Simulation summary

DFT (LDA) run on cubic rocksalt (B1) AlN with gallium and yttrium substituting 12.5% and 12.5% of the cations, respectively, cell and ions relaxed to zero stress, single Al₃₆Ga₆Y₆N₄₈ SQS cell (remark: not checked against measurements) finished: lattice parameter a = 4.171 angstrom
hybrid DFT (HSE06) run on rutile SnO2 (P42/mnm), Ca on Sn's site, charge 0, spin 1, about C2v symmetry, nucleus: Sn with 6 O at 2.00 to 2.13 Å, 2.13 Å from the atom with the most spin, mean of 2 alike (remark: the isotropic part lacks core polarization) finished: ¹¹⁹Sn isotropic hyperfine parameter = 74.1 MHz, ¹¹⁹Sn dipolar hyperfine coupling T (A∥ = a_iso + 2T) = 2.60 MHz
r²SCAN+rVV10 run on a free-standing (101) film of 6 cation layers cut from anatase (I41/amd) TiO2, 2×1 cell, bare, doped with 1 Ba for Ti and 1 O vacancy per 39 Å² cell, dopants in the middle layers (remark: not checked against measurements) finished: solution energy (taking up rock-salt BaO and giving off rutile TiO2) = 0.883 eV per Ba, magnitude of the change in the vacuum-level step ΔE_vac due to doping = 0.43 eV
HISS run on 4H-SiC (P6₃mc), vanadium dopant on a Si site adjacent to a missing Si atom, first defect on the hexagonal (h) and second on the cubic (k) Si site, net magnetic moment 2 μB when the charge is -1 and 1 μB when it is -2 (remark: the spin is unsure; a lower electronic state was found; such values missed their lab check) finished: emission linewidth at 0 K for electron capture by the -1 charge state = 0.40 eV, PL band width W(0 K) for hole capture by the -2 state = 0.36 eV